Calculated properties

Zn$_{4}$PbTe$_{5}$ [Imm2] by PET-OMAD-S (machine-learned potential) => bulk modulus B 40 GPa
Al$_{2}$Zn$_{4}$TiHf [P$\bar{6}$m2] by PET-OMat-S (machine-learned potential) => bulk modulus B 93 GPa
Na$_{6}$OSI$_{2}$ [Fm$\bar{3}$m] by MACE-MPA-0 (machine-learned potential) => bulk modulus B 22 GPa
Mo$_{2}$WTa [C2/m] by DFT-PBEsol => bulk modulus B 274 GPa
Zn$_{3}$LiZr$_{4}$ [P4/mmm] by PET-OMat-S (machine-learned potential) => bulk modulus B 85 GPa
WAg5 [R32] by EAM (force field) => bulk modulus B 112 GPa
CoNiAgIr [Pmm2] by DFT-PBEsol => bulk modulus B 194 GPa
BiSnHf$_{2}$Sb$_{2}$ [Cm] by MACE-MPA-0 (machine-learned potential) => bulk modulus B 91 GPa
AgTeS [P1] by PET-OMat-S (machine-learned potential) => bulk modulus B 24 GPa
LiTaOsPb [F-43m] by PET-OMat-S (machine-learned potential) => bulk modulus B 162 GPa
Pd$_{5}$Co [P$\bar{6}$2m] by DFT-PBEsol => bulk modulus B 205 GPa
AlPt$_{2}$TiCa [I$\bar{4}$m2] by HISS => bulk modulus B 118 GPa
SnLa$_{4}$S$_{3}$ [I4/mmm] by PET-OMat-S (machine-learned potential) => bulk modulus B 66 GPa
BeZnPb2As4 [I-42m] by PET-OMAD-S (machine-learned potential) => bulk modulus B 56 GPa
rock-salt LaSe [Fm-3m] by DFT-PBEsol => bulk modulus B 78 GPa [experiment: bulk modulus 74 GPa]
Ni$_{2}$LaBaAs$_{2}$ [P$\bar{3}$m1] by PET-OMat-S (machine-learned potential) => bulk modulus B 74 GPa
Mg3CdO4 [P3m1] by DFT-PBEsol => bulk modulus B 113 GPa
IrRhMo$_{2}$ [Pmmm] by PET-MAD-S 1.6 (machine-learned potential) => bulk modulus B 238 GPa
BiNa$_{3}$Se$_{4}$ [I$\bar{4}$2m] by MACE-MPA-0 (machine-learned potential) => bulk modulus B 21 GPa
SnAlGa$_{4}$Ni$_{6}$ [I4/mmm] by DFT-PBEsol => bulk modulus B 169 GPa
WTaSi$_{2}$C$_{4}$ [P3m1] by PET-OMAD-S (machine-learned potential) => bulk modulus B 218 GPa
Bi$_{2}$In$_{4}$Sr [C2/m] by DFT-PBEsol => bulk modulus B 41 GPa
SrBaSb$_{2}$As$_{2}$ [Pm] by DFT-PBEsol => bulk modulus B 31 GPa
In$_{6}$Ni$_{2}$CuPd$_{3}$ [R$\bar{3}$] by hybrid DFT (HSE06) => bulk modulus B 92 GPa